Relaxed structures from a DFT study of interstitial O near the interface of SiO2 on the polar faces of GaN

They can include metastable forms and reference structures, such as a clean host or a free molecule. Learned potentials proposed many of the starting structures, and made any amorphous part.

A periodic cell (Ga79H6N75O74Si33, charge -2), relaxed in r2SCAN:
267
Lattice="11.4786 0 0 -0.4415 11.4701 0 0.483 -0.349 25.1699" pbc="T T T"
N 2.301 8.863 0.413
N 8.458 7.217 0.5
N 4.595 11.13 0.586
N 9.38 4.194 0.679
N 6.253 4.893 0.727
N 3.227 5.746 0.695
N 0.116 6.491 0.699
N 5.414 8.026 0.669
N 1.888 0.476 0.829
N 1.011 3.481 0.828
N 10.707 9.577 0.806
N 7.718 10.371 0.824
N 10.312 1.202 0.889
N 7.199 1.937 0.879
N 4.117 2.735 0.947
Ga 4.074 9.361 1.21
Ga 3.719 0.896 1.348
Ga 8.018 5.445 1.271
Ga 1.881 7.072 1.256
Ga 10.254 7.748 1.253
Ga 7.199 8.564 1.329
Ga 1.027 10.102 1.312
Ga 6.759 0.128 1.389
Ga 8.976 2.445 1.436
Ga 2.766 4.006 1.424
Ga 11.122 4.749 1.358
Ga 5.002 6.215 1.365
Ga 0.562 1.718 1.494
Ga 5.886 3.198 1.52
Ga 9.452 10.901 1.488
N 8.065 5.499 3.247
N 1.902 7.049 3.224
N 10.25 7.781 3.227
N 4.098 9.324 3.195
N 6.76 0.13 3.336
N 3.684 0.896 3.311
N 2.772 3.984 3.345
N 11.146 4.727 3.303
N 4.996 6.262 3.297
N 7.195 8.546 3.271
N 1.021 10.074 3.261
N 0.583 1.685 3.402
N 8.954 2.444 3.376
N 5.879 3.196 3.424
N 9.416 10.854 3.399
Ga 3.224 5.775 3.943
Ga 0.122 6.528 3.901
Ga 8.509 7.264 3.944
Ga 5.419 8.056 3.927
Ga 2.356 8.818 3.917
Ga 10.737 9.546 3.945
Ga 1.915 0.383 3.958
Ga 10.288 1.175 4.029
Ga 7.199 1.907 4.029
Ga 4.093 2.687 3.997
Ga 1.006 3.482 3.994
Ga 9.379 4.241 3.977
Ga 6.322 5 3.99
Ga 7.64 10.324 3.99
Ga 4.551 11.083 3.957
N 1.901 0.377 5.892
N 4.095 2.693 5.926
N 1.011 3.466 5.909
N 9.378 4.231 5.917
N 6.318 4.996 5.925
N 3.245 5.761 5.874
N 0.131 6.52 5.855
N 8.508 7.268 5.896
N 5.438 8.051 5.885
N 2.369 8.818 5.858
N 10.736 9.554 5.881
N 7.646 10.324 5.935
N 4.561 11.085 5.901
N 10.289 1.161 5.955
N 7.19 1.912 5.957
Ga 3.666 0.892 6.541
Ga 11.158 4.728 6.54
Ga 1.916 7.03 6.496
Ga 10.275 7.784 6.543
Ga 1.019 10.06 6.539
Ga 6.758 0.126 6.6
Ga 0.596 1.674 6.562
Ga 8.958 2.438 6.588
Ga 5.867 3.211 6.586
Ga 2.771 3.989 6.558
Ga 8.066 5.498 6.617
Ga 4.999 6.271 6.58
Ga 7.198 8.545 6.59
Ga 4.124 9.314 6.579
Ga 9.425 10.829 6.582
N 1.938 7.023 8.406
N 6.763 0.13 8.544
N 3.659 0.893 8.457
N 0.619 1.671 8.484
N 8.959 2.423 8.514
N 5.861 3.213 8.52
N 2.759 4.004 8.475
N 11.156 4.707 8.465
N 5.019 6.269 8.526
N 10.263 7.78 8.482
N 7.212 8.552 8.544
N 4.143 9.316 8.538
N 1.014 10.034 8.47
N 9.448 10.825 8.526
N 8.055 5.487 8.572
Ga 0.173 6.507 9.005
Ga 1.91 0.347 9.125
Ga 10.335 1.171 9.135
Ga 4.051 2.701 9.118
Ga 2.347 8.775 9.119
Ga 7.184 1.935 9.179
Ga 1.024 3.461 9.194
Ga 9.404 4.2 9.173
Ga 3.238 5.762 9.186
Ga 8.519 7.27 9.221
Ga 5.469 8.024 9.231
Ga 10.757 9.527 9.206
Ga 7.681 10.342 9.206
Ga 4.528 11.146 9.177
Ga 6.275 4.971 9.267
N 0.236 6.509 10.867
N 1.905 0.27 11.018
N 10.378 1.179 11.039
N 3.987 2.721 10.984
N 2.386 8.777 11.048
N 7.173 1.944 11.115
N 9.39 4.183 11.113
N 3.272 5.818 11.079
N 7.737 10.376 11.139
N 0.977 3.469 11.152
N 8.514 7.254 11.2
N 5.505 8.065 11.246
N 10.785 9.446 11.208
N 4.489 11.177 11.153
N 6.233 4.944 11.27
Ga 4.124 9.353 11.486
Ga 11.171 4.813 11.615
Ga 6.76 0.162 11.737
Ga 0.705 1.623 11.726
Ga 8.987 2.37 11.734
Ga 5.707 3.088 11.741
Ga 10.364 7.58 11.661
Ga 9.552 10.872 11.744
Ga 3.553 1.065 11.847
Ga 8.034 5.421 11.788
Ga 1.923 6.995 11.768
Ga 1.094 10.017 11.824
Ga 7.282 8.629 11.916
Ga 4.922 6.265 11.97
Ga 2.778 4.062 12.056
O 10.672 6.013 13.082
O 2.065 1.45 13.158
O 5.02 2.057 13.243
H 1.707 6.998 13.278
O 10.679 -0.101 13.394
O 8.912 1.901 13.492
O 6.14 11.227 13.466
O 8.203 5.306 13.591
O 1.497 9.714 13.579
O 7.452 8.944 13.725
O 4.816 6.468 13.812
H 2.203 2.07 13.888
Si 9.716 0.792 14.349
Si 9.638 5.555 14.252
Si 6.993 10.317 14.471
Si 5.004 2.434 14.814
O 6.07 3.666 14.944
Si 2.334 9.514 14.914
O 10.143 4.217 14.995
O 3.152 8.116 15.014
O 3.442 10.708 14.997
O 8.264 11.182 15.047
Si 3.931 6.704 15.135
O 3.518 2.92 15.294
O 2.816 5.507 15.322
O 9.652 6.796 15.308
O 10.589 1.615 15.469
O 0.996 3.461 15.694
O 5.952 10.132 15.724
O 5.425 1.2 15.778
Si 10.899 3.138 15.923
Si 2.503 4.032 15.897
Si 4.667 11.084 15.984
O 7.383 5.832 16.088
Si 6.796 4.307 16.224
O 1.418 9.595 16.243
Si 8.538 6.936 16.451
O 4.787 6.757 16.57
O 7.919 3.273 16.746
O 8.163 8.506 16.661
O 10.422 9.94 16.898
O 5.658 4.425 17.382
O 10.374 3.287 17.483
O 2.665 4.111 17.492
Si 0.435 9.638 17.486
Si 8.941 9.664 17.499
O 4.19 10.828 17.515
O 7.986 10.946 17.744
Si 5.277 5.924 17.888
O 9.132 6.488 17.895
Si 8.849 3.177 18.072
O 0.478 8.217 18.299
O 0.893 10.83 18.513
O 6.609 6.424 18.731
O 8.574 1.806 18.877
Si 2.734 4.872 18.893
Si 4.83 -0.141 19.031
Si 7.953 0.323 19.048
O 4.064 5.805 18.953
O 9.299 9.186 19.02
O 8.402 4.36 19.107
O 1.443 5.827 19.124
Si 8.151 5.967 19.076
O 6.362 0.335 19.214
O 3.927 1.19 19.265
Si 0.976 7.317 19.554
Si 1.154 -0.137 20.05
O 2.818 3.671 19.959
O 3.98 10.086 20.019
O 2.266 8.041 20.205
O 1.61 1.395 20.323
Si 3.078 2.119 20.291
Si 9.39 10.1 20.36
O 8.096 11.065 20.387
O 10.643 11.118 20.44
O 8.608 6.614 20.48
O 11.239 7.128 20.635
Si 2.833 9.376 20.927
O 1.608 10.428 21.041
Si 9.785 7.364 21.3
O 9.503 8.952 21.478
O 3.952 2.211 21.648
O 5.335 0.043 22.325
O 3.229 8.926 22.443
Si 4.825 1.488 22.786
O 9.683 6.764 22.828
O 5.729 8.968 23.385
O 6.05 2.247 23.54
O 4.926 4.478 23.482
O 11.068 4.59 23.516
O 2.334 5.06 23.534
O 1.116 7.656 23.491
O 9.786 2.235 23.588
O 8.368 4.413 23.602
O 6.984 6.573 23.635
O 1.117 1.191 23.705
O 7.789 -0.243 23.772
O 4.288 6.916 23.778
O 8.323 8.645 23.81
Si 2.286 8.707 23.768
O 1.65 10.212 23.848
Ga 5.599 10.709 23.773
O 9.91 10.662 23.799
O 3.689 1.059 23.928
Ga 0.762 5.904 23.918
Si 8.537 7.061 23.936
Si 9.795 3.772 24.029
Ga 6.609 4.011 23.958
Ga 10.855 0.9 24.096
Si 3.784 5.391 24.074
Si 5.744 7.569 24.072
Si 2.31 0.289 24.245
Si 8.445 10.179 24.228
H 7.655 1.553 25.023
H 1.5 3.078 24.975
H 11.134 9.345 24.96
H 4.681 2.407 25.103

A periodic cell (Ga79H6N75O74Si33), relaxed in r2SCAN:
267
Lattice="11.4786 0 0 -0.4415 11.4701 0 0.483 -0.349 25.1699" pbc="T T T"
N 2.279 8.864 0.448
N 8.442 7.22 0.499
N 4.574 11.124 0.608
N 9.357 4.2 0.706
N 3.201 5.75 0.726
N 0.097 6.496 0.724
N 5.391 8.022 0.694
N 6.226 4.898 0.753
N 10.688 9.58 0.83
N 7.7 10.36 0.831
N 1.866 0.476 0.855
N 10.29 1.205 0.911
N 7.171 1.939 0.901
N 0.988 3.487 0.856
N 4.087 2.741 0.973
Ga 4.053 9.36 1.228
Ga 7.99 5.453 1.269
Ga 1.857 7.076 1.276
Ga 10.23 7.752 1.256
Ga 7.178 8.559 1.327
Ga 1.005 10.106 1.331
Ga 6.739 0.123 1.385
Ga 3.699 0.899 1.352
Ga 8.95 2.448 1.438
Ga 2.74 4.014 1.448
Ga 11.098 4.756 1.369
Ga 4.975 6.217 1.385
Ga 0.541 1.721 1.503
Ga 5.857 3.203 1.535
Ga 9.428 10.903 1.492
N 10.222 7.793 3.246
N 4.066 9.332 3.23
N 6.725 0.136 3.346
N 3.658 0.91 3.334
N 11.118 4.741 3.326
N 8.027 5.517 3.261
N 4.958 6.274 3.328
N 1.872 7.062 3.258
N 7.16 8.552 3.283
N 0.997 10.086 3.289
N 0.558 1.696 3.421
N 8.92 2.456 3.389
N 5.842 3.212 3.449
N 2.743 3.998 3.379
N 9.386 10.861 3.416
Ga 0.092 6.542 3.909
Ga 8.478 7.28 3.943
Ga 5.388 8.065 3.94
Ga 2.323 8.829 3.941
Ga 10.713 9.558 3.947
Ga 1.89 0.396 3.963
Ga 10.258 1.188 4.016
Ga 7.16 1.915 4.014
Ga 4.058 2.698 4.013
Ga 0.975 3.493 4
Ga 9.342 4.26 3.963
Ga 6.287 5.018 3.999
Ga 3.188 5.79 3.965
Ga 7.604 10.33 3.977
Ga 4.518 11.096 3.967
N 1.876 0.401 5.913
N 7.138 1.929 5.949
N 0.976 3.48 5.929
N 9.332 4.265 5.913
N 3.197 5.785 5.915
N 0.096 6.541 5.882
N 8.474 7.298 5.907
N 5.396 8.061 5.921
N 2.325 8.835 5.904
N 10.718 9.577 5.899
N 7.598 10.335 5.933
N 4.517 11.103 5.933
N 10.253 1.183 5.958
N 4.052 2.715 5.965
N 6.27 5.025 5.952
Ga 0.564 1.685 6.549
Ga 8.904 2.468 6.531
Ga 11.114 4.744 6.518
Ga 1.869 7.051 6.53
Ga 10.239 7.811 6.539
Ga 9.378 10.841 6.535
Ga 6.723 0.145 6.583
Ga 3.629 0.913 6.565
Ga 5.833 3.234 6.576
Ga 2.726 4.015 6.572
Ga 8.024 5.535 6.607
Ga 4.946 6.287 6.61
Ga 7.159 8.56 6.594
Ga 4.083 9.327 6.589
Ga 0.993 10.101 6.56
N 11.105 4.713 8.449
N 6.73 0.153 8.543
N 3.629 0.927 8.517
N 0.574 1.672 8.493
N 8.88 2.466 8.453
N 5.825 3.25 8.527
N 2.699 4.037 8.518
N 1.873 7.056 8.473
N 10.233 7.827 8.491
N 1.002 10.118 8.525
N 9.388 10.837 8.478
N 8.005 5.543 8.575
N 4.935 6.284 8.595
N 7.167 8.565 8.569
N 4.093 9.33 8.57
Ga 10.234 1.197 9
Ga 0.086 6.509 9.002
Ga 4.03 2.752 9.089
Ga 9.339 4.227 9.116
Ga 2.295 8.821 9.143
Ga 1.885 0.421 9.213
Ga 7.14 1.962 9.157
Ga 0.949 3.458 9.156
Ga 3.153 5.794 9.241
Ga 8.504 7.31 9.242
Ga 5.425 8.047 9.243
Ga 10.725 9.595 9.162
Ga 7.641 10.358 9.18
Ga 4.516 11.147 9.155
Ga 6.245 5.005 9.269
N 10.196 1.223 10.876
N 0.076 6.465 10.871
N 3.977 2.801 10.976
N 9.316 4.202 11.032
N 7.103 1.967 11.115
N 0.897 3.402 11.129
N 2.31 8.82 11.107
N 7.707 10.384 11.131
N 4.506 11.159 11.147
N 1.92 0.441 11.232
N 3.104 5.824 11.235
N 10.785 9.607 11.15
N 6.207 4.992 11.288
N 8.543 7.315 11.251
N 5.443 8.072 11.269
Ga 4.07 9.355 11.534
Ga 11.077 4.741 11.608
Ga 9.509 10.956 11.634
Ga 6.768 0.172 11.742
Ga 0.421 1.581 11.669
Ga 8.901 2.437 11.69
Ga 1.694 7.079 11.701
Ga 10.405 7.774 11.688
Ga 3.716 1.071 11.754
Ga 5.707 3.142 11.759
Ga 2.648 3.981 11.823
Ga 8.044 5.472 11.785
Ga 7.251 8.637 11.918
Ga 1.058 10.108 11.936
Ga 4.881 6.285 11.983
O 0.38 7.826 13.044
O 11.052 0.352 13.134
O 4.875 2.028 13.224
H 2.613 3.832 13.34
O 11.089 5.238 13.358
O 6.719 -0.097 13.502
O 9.066 2.029 13.458
O 8.399 5.184 13.52
O 1.774 10.154 13.6
O 7.369 8.946 13.711
O 4.835 6.276 13.808
H 0.24 7.31 13.85
Si 9.938 0.923 14.241
Si 9.793 5.282 14.304
Si 7.154 10.39 14.424
O 3.049 7.979 14.615
O 8.629 11.083 14.672
Si 4.976 2.406 14.828
O 6.137 3.567 14.869
Si 2.5 9.503 14.869
O 3.804 10.439 15.021
Si 3.896 6.645 15.066
O 9.8 6.691 15.172
O 3.525 2.935 15.318
O 2.757 5.483 15.284
O 9.924 4.1 15.372
O 10.688 1.574 15.515
O 5.399 1.185 15.789
O 0.956 3.494 15.796
O 6.3 10.333 15.812
Si 2.485 4.017 15.931
O 7.484 5.789 15.961
Si 10.902 3.072 16.112
Si 4.868 11.054 16.055
Si 6.846 4.28 16.154
O 1.622 9.478 16.219
Si 8.685 6.862 16.341
O 4.732 6.851 16.483
O 8.384 8.457 16.566
O 7.864 3.221 16.827
O 10.628 9.86 16.865
O 5.628 4.508 17.205
O 2.72 4.131 17.5
Si 0.629 9.549 17.476
Si 9.142 9.593 17.468
O 4.301 10.751 17.535
O 10.372 3.11 17.66
O 8.247 10.93 17.707
Si 5.306 5.993 17.779
O 9.214 6.384 17.802
Si 8.804 3.125 18.153
O 0.635 8.133 18.29
O 1.104 10.748 18.48
O 6.673 6.466 18.571
Si 2.849 4.868 18.908
O 4.139 5.86 18.888
Si 8.083 0.219 19.033
O 8.511 1.767 18.956
Si 8.19 5.97 18.999
O 9.456 9.099 18.987
Si 4.946 -0.257 19.073
O 8.374 4.358 19.13
O 6.503 0.101 19.189
O 1.542 5.768 19.209
O 4.116 1.115 19.331
Si 1.047 7.255 19.6
O 3.043 3.645 19.924
Si 1.296 -0.155 19.99
O 4.069 9.972 20.042
O 1.722 1.396 20.195
Si 3.207 2.083 20.273
O 2.283 8.012 20.308
Si 9.544 10.036 20.32
O 10.782 11.07 20.339
O 8.626 6.657 20.391
O 8.241 10.977 20.364
O 11.267 7.039 20.618
Si 2.894 9.351 20.98
O 1.733 10.475 21.052
Si 9.815 7.322 21.27
O 9.639 8.922 21.469
O 3.952 2.189 21.698
O 5.344 0.033 22.336
O 3.248 8.94 22.517
Si 4.829 1.467 22.824
O 9.643 6.718 22.792
O 5.742 8.956 23.412
O 4.902 4.461 23.519
O 1.103 7.651 23.514
O 6.04 2.23 23.594
O 9.763 2.234 23.621
O 8.346 4.414 23.636
O 11.051 4.59 23.55
O 2.314 5.047 23.566
O 1.111 1.203 23.736
O 6.968 6.568 23.655
O 7.777 -0.244 23.799
O 4.272 6.906 23.804
O 8.345 8.642 23.789
Si 2.264 8.709 23.803
Ga 5.591 10.694 23.785
O 9.906 10.665 23.821
Ga 0.749 5.901 23.934
Si 8.526 7.054 23.919
O 1.605 10.204 23.881
O 3.694 1.016 23.964
Ga 6.589 4.003 23.976
Ga 10.844 0.904 24.107
Si 9.775 3.773 24.051
Si 3.764 5.383 24.098
Si 5.727 7.557 24.093
Si 8.439 10.172 24.228
Si 2.293 0.281 24.264
H 7.619 1.561 25.045
H 1.483 3.087 25.001
H 11.12 9.353 24.983
H 4.651 2.422 25.129

A periodic cell (Ga79H6N75O74Si33, charge -1, net moment 1 μB), relaxed in r2SCAN:
267
Lattice="11.4786 0 0 -0.4415 11.4701 0 0.483 -0.349 25.1699" pbc="T T T"
N 2.304 8.868 0.425
N 8.46 7.222 0.509
N 4.599 11.134 0.596
N 9.383 4.2 0.691
N 6.254 4.899 0.736
N 3.228 5.753 0.706
N 0.119 6.497 0.709
N 5.416 8.032 0.679
N 1.891 0.48 0.841
N 1.013 3.487 0.839
N 10.711 9.582 0.818
N 7.723 10.375 0.835
N 10.316 1.206 0.898
N 7.201 1.943 0.888
N 4.119 2.741 0.957
Ga 4.076 9.367 1.213
Ga 3.723 0.902 1.347
Ga 8.019 5.45 1.271
Ga 1.883 7.079 1.259
Ga 10.256 7.754 1.255
Ga 7.202 8.569 1.329
Ga 1.031 10.107 1.317
Ga 6.763 0.133 1.389
Ga 8.98 2.449 1.437
Ga 2.769 4.014 1.428
Ga 11.124 4.756 1.36
Ga 5.004 6.222 1.368
Ga 0.566 1.723 1.497
Ga 5.888 3.204 1.523
Ga 9.456 10.907 1.492
N 1.904 7.06 3.235
N 10.253 7.79 3.237
N 4.1 9.332 3.206
N 6.762 0.137 3.343
N 3.687 0.904 3.32
N 11.149 4.737 3.312
N 8.066 5.508 3.254
N 4.997 6.271 3.305
N 7.197 8.554 3.278
N 1.025 10.083 3.272
N 0.587 1.693 3.411
N 8.957 2.451 3.382
N 5.882 3.205 3.432
N 2.775 3.993 3.355
N 9.421 10.861 3.409
Ga 3.225 5.786 3.942
Ga 0.125 6.537 3.9
Ga 8.511 7.273 3.942
Ga 5.421 8.065 3.926
Ga 2.358 8.828 3.922
Ga 10.742 9.556 3.947
Ga 1.918 0.392 3.96
Ga 10.292 1.183 4.026
Ga 7.201 1.914 4.024
Ga 4.095 2.695 3.994
Ga 1.008 3.491 3.992
Ga 9.38 4.25 3.972
Ga 6.324 5.01 3.987
Ga 7.643 10.331 3.986
Ga 4.553 11.092 3.957
N 1.904 0.389 5.904
N 4.098 2.704 5.933
N 1.011 3.477 5.915
N 9.378 4.243 5.918
N 6.317 5.008 5.929
N 3.246 5.774 5.88
N 0.135 6.534 5.862
N 8.511 7.28 5.899
N 5.438 8.063 5.892
N 2.368 8.832 5.873
N 10.744 9.567 5.892
N 7.648 10.335 5.937
N 4.562 11.096 5.909
N 10.293 1.17 5.961
N 7.192 1.921 5.958
Ga 3.671 0.903 6.538
Ga 2.772 4.002 6.545
Ga 11.156 4.742 6.529
Ga 1.918 7.044 6.496
Ga 10.276 7.798 6.539
Ga 1.023 10.076 6.549
Ga 6.761 0.135 6.593
Ga 0.598 1.685 6.556
Ga 8.96 2.449 6.575
Ga 5.873 3.221 6.574
Ga 8.066 5.511 6.608
Ga 5 6.284 6.576
Ga 7.2 8.556 6.585
Ga 4.125 9.324 6.58
Ga 9.427 10.838 6.577
N 1.942 7.041 8.415
N 6.766 0.138 8.543
N 3.665 0.91 8.468
N 0.62 1.686 8.492
N 8.959 2.433 8.505
N 5.868 3.224 8.515
N 2.757 4.016 8.471
N 11.149 4.724 8.46
N 5.016 6.284 8.531
N 10.267 7.795 8.482
N 7.214 8.562 8.544
N 4.142 9.329 8.547
N 1.02 10.062 8.499
N 9.451 10.833 8.525
N 8.052 5.501 8.568
Ga 0.171 6.525 8.999
Ga 1.919 0.381 9.128
Ga 10.326 1.179 9.119
Ga 4.065 2.719 9.085
Ga 2.349 8.791 9.133
Ga 7.189 1.942 9.165
Ga 1.01 3.483 9.155
Ga 9.394 4.21 9.157
Ga 3.239 5.777 9.166
Ga 8.522 7.282 9.214
Ga 5.472 8.04 9.226
Ga 10.756 9.539 9.212
Ga 7.684 10.35 9.199
Ga 4.536 11.154 9.173
Ga 6.277 4.984 9.257
N 0.235 6.524 10.863
N 10.369 1.192 11.022
N 4.002 2.743 10.958
N 1.903 0.244 11.056
N 7.172 1.946 11.104
N 0.964 3.491 11.121
N 9.382 4.185 11.097
N 3.264 5.78 11.074
N 2.392 8.768 11.069
N 7.742 10.379 11.134
N 4.497 11.191 11.149
N 8.512 7.259 11.192
N 5.494 8.07 11.243
N 10.781 9.449 11.213
N 6.231 4.953 11.263
Ga 4.126 9.369 11.495
Ga 11.142 4.836 11.591
Ga 6.777 0.163 11.74
Ga 0.662 1.632 11.712
Ga 8.98 2.379 11.732
Ga 5.739 3.1 11.732
Ga 10.357 7.585 11.668
Ga 9.551 10.879 11.745
Ga 2.753 4.008 11.783
Ga 8.034 5.433 11.784
Ga 1.92 6.986 11.772
Ga 3.631 1.085 11.88
Ga 7.282 8.631 11.912
Ga 1.081 9.991 11.864
Ga 4.925 6.276 11.963
O 2.089 1.468 12.983
O 10.663 6.011 13.069
O 4.995 2.083 13.219
H 2.78 4.096 13.307
H 1.725 6.891 13.281
O 10.699 -0.069 13.373
O 8.891 1.884 13.475
O 6.12 11.199 13.454
O 8.202 5.297 13.578
O 1.46 9.672 13.606
O 7.439 8.925 13.717
O 4.78 6.387 13.795
Si 9.712 0.79 14.343
Si 9.635 5.542 14.251
Si 6.984 10.299 14.467
Si 4.996 2.425 14.815
O 6.087 3.64 14.918
Si 2.332 9.478 14.926
O 10.146 4.195 14.965
O 3.154 8.08 14.973
O 3.444 10.67 14.975
O 8.267 11.16 15.012
Si 3.917 6.663 15.134
O 3.546 2.92 15.332
O 2.798 5.479 15.345
O 9.654 6.781 15.303
O 10.567 1.608 15.468
O 5.433 1.169 15.735
O 0.987 3.447 15.69
O 5.949 10.114 15.72
Si 10.896 3.129 15.921
Si 2.494 3.994 15.922
Si 4.658 11.063 15.975
O 7.387 5.817 16.069
Si 6.797 4.292 16.208
O 1.442 9.553 16.266
Si 8.538 6.921 16.449
O 4.79 6.742 16.549
O 8.17 8.494 16.65
O 7.917 3.261 16.735
O 10.436 9.915 16.888
O 5.648 4.41 17.354
O 10.367 3.29 17.474
O 2.631 4.079 17.516
Si 0.442 9.614 17.499
Si 8.954 9.647 17.494
O 4.17 10.829 17.503
O 8.004 10.934 17.725
Si 5.273 5.907 17.874
O 9.127 6.471 17.89
Si 8.843 3.167 18.066
O 0.476 8.196 18.311
O 0.895 10.812 18.518
O 6.604 6.406 18.715
O 8.574 1.792 18.863
Si 2.727 4.858 18.905
O 4.056 5.795 18.931
Si 4.827 -0.15 19.024
Si 7.957 0.308 19.029
O 9.307 9.173 19.016
O 8.392 4.345 19.102
O 1.441 5.814 19.15
Si 8.145 5.952 19.073
O 6.365 0.312 19.184
O 3.936 1.184 19.276
Si 0.973 7.304 19.572
O 2.834 3.668 19.98
O 3.981 10.075 20.012
Si 1.155 -0.144 20.052
O 2.26 8.037 20.222
O 1.607 1.391 20.314
Si 3.078 2.111 20.299
Si 9.389 10.089 20.355
O 8.095 11.054 20.371
O 10.645 11.102 20.445
O 8.601 6.601 20.476
O 11.233 7.121 20.649
Si 2.835 9.375 20.93
O 1.617 10.434 21.049
Si 9.774 7.356 21.299
O 9.484 8.943 21.477
O 3.938 2.199 21.665
O 5.347 0.047 22.326
O 3.233 8.934 22.451
Si 4.827 1.486 22.793
O 9.675 6.759 22.831
O 5.733 8.973 23.397
O 4.927 4.484 23.493
O 11.071 4.592 23.53
O 2.334 5.059 23.549
O 1.118 7.659 23.504
O 6.047 2.249 23.553
O 9.785 2.236 23.606
O 8.369 4.418 23.618
O 6.982 6.575 23.647
O 1.125 1.199 23.72
O 7.794 -0.236 23.789
O 4.285 6.923 23.79
O 8.324 8.647 23.823
Si 2.289 8.711 23.771
Ga 5.605 10.714 23.774
O 9.917 10.662 23.813
O 3.702 1.046 23.945
Ga 0.764 5.907 23.92
Si 8.536 7.063 23.941
O 1.646 10.212 23.864
Si 9.797 3.775 24.038
Ga 6.609 4.013 23.96
Ga 10.861 0.902 24.098
Si 3.784 5.396 24.081
Si 5.744 7.573 24.079
Si 8.451 10.182 24.236
Si 2.315 0.29 24.253
H 7.657 1.558 25.032
H 1.503 3.084 24.985
H 11.14 9.352 24.971
H 4.686 2.414 25.112
